Simulation summary

Formula  System  Functional  Remark  q_F (IAO, ground state) [e]
SiO2 on the polar faces of 4H-SiC (model 4)  added F atom (bonded to 1 C at 1.39 Å; 0.4 Å into the amorphous SiO2 from the interface at the Si face (0001) of 4H-SiC) at a regular C-C bond with added 2 F (charge 0; 0.4 Å into the 4H-SiC from the interface at the Si face (0001) of 4H-SiC) in a stack  DFT-HSE06  one small model of the interface; a bond of the stack has broken; the named bond stays whole, and another breaks  -0.32